Computed values

At the HSE06 hybrid DFT level, a phosphorus vacancy near the interface of Al$_{2}$O$_{3}$ with the In-terminated (001) surface of InP (4.9 Å into the InP from interface 2, the lower cation-terminated (001) face of InP against Al2O3, at a site bonded to 4 In) (remark: one site in one model; a metastable level; this method missed its lab check; includes rebonding) shows a vertical level above valence band of InP (charge +2 to +1) of 0.81 eV, a relaxation energy after the vertical transition (charge +2 to +1) of 0.69 eV and a mass-weighted displacement ΔQ between the charge states (+2/+1) of 9.8 amu^½ Å.
At the r2SCAN+rVV10 level, one He atom on free-standing monolayer 1H-MoS2 with a hole of one ring (three Mo and three S columns) (at the transition state for permeation) shows a widening of the opening (mean in-plane move of the nearest S atoms away from the guest) of 0.02 Å, a largest displacement of an atom of the sheet of 0.03 Å, a net spin moment of 0.00 μB, a size of the largest atomic moment that opposes the main one (in its PAW sphere) of 0.40 μB and a size of the largest atomic moment (in its PAW sphere) of 0.48 μB.
At the rev-vdW-DF2 level, S at the coincidence interface of Cu(111) with two sheets of 2H-MoS2 (interfacial solute density of one atom per 1.04 nm², 19:12 surface cells in coincidence at 6.6°, MoS$_{2}$ side strained by -0.2% and -0.2%) (remark: the same calculation in r2SCAN missed its lab check; an idealized interface, with no sites tried inside the MoS2) shows a Rice-Wang change in the work of separation per solute atom (negative if embrittling) (solute on the Cu fracture surface) of -0.97 eV.
According to harmonic transition-state theory on r2SCAN+rVV10//rev-vdW-DF2, the surface reaction MoOCl$_{4}$_ads → MoCl$_{4}$_ads + O_ads on Mo(321) with 7.2 × 10¹⁴ cm⁻² of preadsorbed CO (surface cell area 1.11 nm²) (remark: the same calculation in rev-vdW-DF2 missed its lab check on clean surfaces' barriers; the saddle has no imaginary mode on a rigid slab; the layer rearranges into a higher form than its reference, and a lower one may exist; any barrier to entering the layer is left out; may be too fast, as any rise to the separated fragments isn't counted; further bonds break past the saddle) has a log10 of the reaction probability per collision from the gas (300 °C, if the layer doesn't block it) of 0.0.
At the r2SCAN+rVV10 level, Ge,Ce-codoped polar orthorhombic Hf$_{0.5}$Zr$_{0.5}$O$_{2}$ (Pca2₁) with 6.25% Ge and 6.25% Ce on the cation sites (stress-free, one Hf$_{14}$Zr$_{14}$Ge$_{2}$Ce$_{2}$O$_{64}$ SQS, homogeneous ferroelectric reversal, oxygen shifting across the cation planes via the Pbcm phase) shows a volume per cation site (at the transition state) of 32.90 Å³ and a calculated band gap (at the transition state) of 2.31 eV.
At the optB86b-vdW on r2SCAN geometries level, vacancy-mediated migration of zinc in cubic RuTi (Pm-3m) (substitutional on the Ti site, paired with a Ti vacancy, chemical potentials limited by the elemental phases or spontaneous vacancy formation, competing compounds neglected) (remark: the same calculation in r2SCAN missed its lab check; may not be converged with the cell's size; an upper bound; diffusion in real samples may be far faster) shows an activation energy of diffusion with equilibrium vacancies (Ru-rich) of 4.88 eV and an activation energy of diffusion with equilibrium vacancies (Ti-rich) of 6.41 eV.
At the DFT (PBEsol) level, a $\mathrm{Ni_{i}}$ center in cubic CaF$_{2}$ (Fm-3m) (in the lowest-energy configuration along its migration path) (remark: not checked against measurements) shows a relaxation volume (charge 0) of 22.8 Å³.
According to TASK, an N vacancy with added 2 F near the interface of HfO2 on GaN(0001) (1.5 Å into the GaN from interface 1, the Ga face, (0001), of GaN against HfO2) (remark: one site in one model; shallow levels aren't counted; includes a wider rearrangement of the stack) has a stable charge with the Fermi level at the VBM of GaN of 1 e and a stable charge with the Fermi level at the CBM of GaN of -1 e.
According to ωB97M-V/SMD//B3LYP-D4, the wet chemical oxidation of the Ga-P bond in GaP (cluster model GaCl$_{2}$(H$_{2}$O)-PH$_{2}$) by aqueous H$_{2}$O$_{2}$ (3 additional explicit water molecules, 1 M etchant, stepwise oxidation) (remark: this method missed its lab check; includes the metal's uptake of water; the metal may hold too few waters) has a Gibbs energy of the first transition state relative to the separated reactants (H transfer, 25 °C) of 67.7 kJ/mol, a Gibbs energy of the first intermediate relative to the separated reactants (with the bond whole and no new group other than water on the metal, 25 °C) of 19.0 kJ/mol, a Gibbs energy of the second transition state relative to the separated reactants (Ga-O forms and 3 H transfers, 25 °C) of 66.2 kJ/mol and a Gibbs energy of the second intermediate relative to the separated reactants (with the bond whole and a new group other than water on the metal, 25 °C) of 19.2 kJ/mol.
At the rev-vdW-DF2//r2SCAN+rVV10 level, the reaction O-H* + O-Ti(OH)3* → (O)2Ti(OH)2* + H2O (condensation; following O-H* + TiCl4 → O-TiCl3* + HCl and then O-TiCl3* + H2O → O-TiCl2(OH)* + HCl and then O-TiCl2(OH)* + H2O → O-TiCl(OH)2* + HCl and then O-TiCl(OH)2* + H2O → O-Ti(OH)3* + HCl; the grafted Ti is bonded to one O and two OH of the surface) on hydroxylated α-Al$_{2}$O$_{3}$(0001) with 15.3 bridging OH per nm² (1.37 nm² supercell) (remark: not checked against measurements) shows an activation barrier of 0.54 eV, a reverse barrier (from the adsorbed products) of 0.38 eV and an overall barrier (largest rise from any state to a later one, desorption included) of 0.92 eV.
According to r2SCAN on r2SCAN+rVV10 geometries, a C atom (bonded to 3 H and N; one of 6 alike) of intact adsorbed HfCp(NMe2)3 on bare Ge(100), with buckled dimers (p(2×2)) (coverage 0.78 per nm²) (remark: partly dissociated, with a bond stretched by over 18%) has a Bader charge of C (ground state) of 0.34 e, a Bader charge of C (with the core hole, counting its charge) of -0.78 e, an adsorbate's gain of Bader electrons with the core hole (which overstates the charge transfer) of 0.19 and a range of the initial-state C 1s shifts over the like atoms (highest less lowest) of 0.58 eV.
At the transition-state theory with Eckart tunneling on PW6B95-D3(BJ)//ωB97X-D3(BJ) level, the gas-phase exchange reaction Ti(N(CH$_{3}$)$_{2}$)4 + SiH$_{2}$I$_{2}$ → Ti(N(CH$_{3}$)$_{2}$)3I + SiH$_{2}$IN(CH$_{3}$)$_{2}$ (remark: not checked against measurements; part of the path wasn't followed, so the barrier may be higher; overstated, as the saddle lies below the reactants) shows a log10 of the rate constant in cm³ molecule⁻¹ s⁻¹ (100 °C, high-pressure limit) of -15.0, a log10 of the rate constant in cm³ molecule⁻¹ s⁻¹ (200 °C, high-pressure limit) of -15.5, a log10 of the rate constant in cm³ molecule⁻¹ s⁻¹ (300 °C, high-pressure limit) of -15.7 and a log10 of the rate constant in cm³ molecule⁻¹ s⁻¹ (400 °C, high-pressure limit) of -15.9.
At the transition-state theory on rev-vdW-DF2//r2SCAN+rVV10 level, the reaction O-H* + SiH3(NiPr2) → O-SiH3* + HNiPr2 (first ligand exchange) on low-quartz SiO$_{2}$(10-10) with 7.6 vicinal silanols per nm² (1.31 nm² surface cell) (remark: r2SCAN+rVV10 missed its lab check on barriers) shows a log10 of the rate constant of crossing the barrier in s⁻¹ (from an intermediate, 100 °C) of 10.9, a log10 of the rate constant of crossing the barrier in s⁻¹ (from an intermediate, 200 °C) of 11.3, a log10 of the rate constant of crossing the barrier in s⁻¹ (from an intermediate, 300 °C) of 11.6 and a log10 of the rate constant of crossing the barrier in s⁻¹ (from an intermediate, 400 °C) of 11.8.
According to r2SCAN meta-GGA, a free-standing 1.32 nm diameter [111] nanowire of CoSi (P213) (98 atoms per repeat, as Co49Si49) (remark: magnetic here, unlike the bulk, perhaps spuriously) has a density of states at the Fermi level of 0.193 states/(eV atom).
According to HSE06 hybrid DFT, S on Si's site in 4H-SiC (P63mc) (4H polytype, charge -1, spin 1/2, on the quasi-cubic site of Si, about Cs symmetry, nucleus: C with 4 Si at 1.88 to 1.92 Å, 3.14 Å from the atom with the most spin) has an isotropic ¹³C hyperfine coupling a of 42.2 MHz, an axial ¹³C hyperfine coupling b (A∥ = a + 2b) of 0.89 MHz, a net spin on the atom (in its Voronoi cell) of 0.012 electrons, a net s spin on the atom (in its PAW sphere) of 0.006 electrons and a net p spin on the atom (in its PAW sphere) of 0.004 electrons.
According to optB86b-vdW on r2SCAN geometries, Mg on Ti's site in TiB2 (P6/mmm) (remark: not checked against measurements; may not be converged with the cell's size) has a solution energy (against bulk Mg and bulk Ti) of 3.14 eV.
At the r2SCAN meta-GGA level, interstitial Zn in amorphous Ta$_{4}$N (optimized from starting points in the largest free-volume pockets, avg. over sites) (remark: not checked against measurements; a learned potential made the glass) shows a solution energy (against bulk Zn) of -0.19 eV.
According to DD-PBE0 on r2SCAN geometries, an extra Ge atom in amorphous ZrO2 (mean over cells' lowest sites) (remark: not checked against measurements; a learned potential made the glass; charge or spin leaves the guest in some cells) has a transition level above valence band (+2/0) of 4.16 eV.
According to detailed balance with unit sticking on r2SCAN+rVV10//rev-vdW-DF2, AlCpI2 adsorbed on Al-terminated Ni2Al3(10-11) (remark: the same calculation in rev-vdW-DF2 missed its lab check on binding energies; an adsorbate's ring lies on the surface, and has nearly left its metal; some starts fell apart, so it may be short-lived) has a log10 of the desorption rate constant in s⁻¹ (200 °C) of -10.5, a log10 of the desorption rate constant in s⁻¹ (300 °C) of -5.3 and a log10 of the desorption rate constant in s⁻¹ (400 °C) of -1.8.
At the ωB97M-V/SMD//B3LYP-D4 level, SiF$_{3}$–PH$_{2}$ in aqueous solution (reactant state, dash marks the bond to be attacked) shows a Si-P Wiberg bond order (bond to the leaving group) of 1, an intrinsic atomic orbital charge on the central Si of 1.80 e, an intrinsic atomic orbital charge on the leaving P of -0.12 e, a HOMO energy of -10.393 eV and a LUMO energy (may be a diffuse state) of 0.797 eV.
According to B3LYP-D4/C-PCM with no outer waters, [VO(SO$_{4}$)(H$_{2}$O)$_{4}$] in water (distorted octahedral, doublet, ligand bound by 1 sulfuryl O; ligand, in any protonation state: sulfate) has a bond length from V to the ligand's sulfuryl O of 1.957 Å, a bond length from V to oxo of 1.584 Å, a shortest bond length from V to water of 2.040 Å and a longest bond length from V to water of 2.256 Å.
According to HSE06 on r2SCAN geometries, a Ga atom (bonded to 4 O; 2.36 Å from the defect) at an O vacancy (charge +2; the missing O was bonded to 3 Ga; nearest metals Ga at 1.9 Å, Ga at 2.1 Å, Ga at 2.4 Å, Ga at 3.3 Å and Ga at 3.3 Å) in amorphous mixed oxide of indium, gallium and zinc in the atomic proportions 1:3:2 (remark: such values missed their lab check; a learned potential made the glass; includes a lasting rearrangement of the glass) has a quadrupole coupling C_Q of ⁷¹Ga of 18.7 MHz.
According to LAK on r2SCAN geometries, a Zn atom (bonded to 4 O at 1.88 to 2.03 Å) in Ga-Zn-O in the amorphous phase (Ga:Zn at. ratio 2:1) (quenched structure 6, no defects) (remark: such values missed their lab check; a learned potential made the glass) has a quadrupole coupling C_Q of ⁶⁷Zn of -23.4 MHz.
According to PW6B95-D3(BJ)//ωB97X-D3(BJ), the pre-reactive complex for the protonolysis reaction Ru(OH)Cl(CO)$_{3}$ + H$_{2}$O → Ru(OH)$_{2}$(CO)$_{3}$ + HCl in the gas phase (calculated as a singlet) (remark: not checked against measurements) has an enthalpy at 298 K relative to the separated reactants of -91.9 kJ/mol.
According to r2SCAN+rVV10, the band of the symmetric stretch of H bonded to two B (one mode per cell) at the reacting site after the step N-H* + B2H6 → N-B2H5* + H2 on β-Si$_{3}$N$_{4}$(0001) functionalized with NH$_{2}$ at 6.0/nm² and NH at 6.0/nm² (cell area 1.5 nm²) (remark: not checked against measurements; the product may have lower forms) has an infrared intensity (per cell, field normal to the surface) of 9.0 km/mol.
At the optB88-vdW//rev-vdW-DF2 level, CH$_{3}$C(O)$_{2}$CHCO* → CH$_{3}$C(CH)(O)O* + CO* on Ir(100) (remark: not checked against measurements) shows a reaction energy (each species adsorbed separately) of -0.59 eV.
According to r2SCAN molecular dynamics, the recoil ejection of HfBr from the surface of originally bare monoclinic HfO$_{2}$(-111) to which HBr has been added at 0.8 per nm² (HfBr (bridging ligands included) given a 22.89 eV kick normal to and out of the surface, 6 Hf-O and 2 Br-Hf bonds to the surface, Hf lying 2.03 Å below the top atom, 1.31 nm² lateral cell, 0 K, one MD run, desorbing fragment = kicked atoms with retained ligands, minus any fragments that broke loose) has a kinetic energy of the departing fragment along the normal (at 13.3 fs) of 20.66 eV, a kinetic energy of the departing fragment along the normal (at 26.8 fs) of 17.40 eV, a kinetic energy of the departing fragment along the normal (at 40.3 fs) of 14.62 eV, a kinetic energy of the departing fragment along the normal (at 56.8 fs) of 11.95 eV, a kinetic energy of the departing fragment along the normal (at 74.8 fs) of 9.04 eV and a kinetic energy of the departing fragment along the normal (at 94.3 fs) of 7.26 eV.
At the DD-RSH-CAM level, a $\mathrm{Bi_{Zn}}$ center in ZnTe shows a distance from the Bi atom to its nearest neighbour, Zn (charge -3) of 2.67 Å and a displacement of the Bi atom from the lattice site (charge -3) of 1.80 Å.
At the r2SCAN meta-GGA level, an O atom (bonded to 2 In and 1 Ga; 2.89 Å from the defect) at an O vacancy with one H 2.5 Å away (charge -1; as H on metal; the missing O was bonded to 2 In and 1 Ga; the metals nearest to the vacant site are In at 1.4 Å, Ga at 1.6 Å, In at 2.2 Å, In at 3.2 Å and In at 3.5 Å) in amorphous In-Ga-Zn oxide (In:Ga:Zn = 10:1:1) (remark: not checked against measurements; a learned potential made the glass; metals trap two of the electrons, and in HSE06 such forms are almost never as stable as charge +1; without the cell's charged background, about 0.2 eV higher per unit of positive charge; with the core hole its sign may differ) shows an initial-state O 1s binding-energy shift (relative to its element's mean in the defect-free film) of 0.17 eV and an initial-state O 1s binding-energy shift (relative to the same atom without the defect) of 0.12 eV.
At the ωB97M-V/C-PCM//B3LYP-D4 level, the aqueous cleavage of the Si-N bond of Si(NH2)F2-NHSiH3 (a cluster model of silicon nitride) by two HF (3 further explicit waters, etchant at 1 mol/L, its parts already together, associative path) (remark: this method missed its lab check; no saddle was found, so a constrained structure stands in for it) shows a Gibbs energy of the fourth transition state relative to the separated reactants (Si-N breaks, 25 °C) of -63.1 kJ/mol.
At the DD-PBE0 on HSE06 geometries level, the ($\mathrm{Na_{Zn}}$ + $\mathrm{Ag_{Zn}}$) complex in ZnO (charge -1, spin 1/2, about Cs symmetry, nucleus: Ag with 4 O at 2.02 to 2.26 Å, part of the defect and with the most spin) (remark: transition-metal guests' couplings missed their lab check; sensitive to the k-mesh; rough, as it's sensitive to the k-mesh; the orbital term is left out, and may be large) shows an isotropic ¹⁰⁷Ag hyperfine coupling a of 19.3 MHz and an axial ¹⁰⁷Ag hyperfine coupling b (A∥ = a + 2b) of -28.6 MHz.
At the RPBE//rev-vdW-DF2 level, SiH$_{3}$CH$_{3}$ adsorbed on the Si-terminated (011) surface of MnP-type RhSi (axes b < a < c) with 20.2 Rh per nm² adsorbed beforehand (surface cell area 1.58 nm²) (remark: the same calculation in rev-vdW-DF2 missed its lab check on clean surfaces; it may split as it lands) shows an adsorption energy (negative if bound) of -0.50 eV and a change in adsorption energy from the clean surface (positive if weaker) of -0.67 eV.